At the DFT-r2SCAN level, Al3Sc2Zn (space group P63/mmc, no. 194) shows an average Bader charge of Sc of 1.36 e, an average Bader charge of Zn of -1.36 e and an average Bader charge of Al of -0.45 e.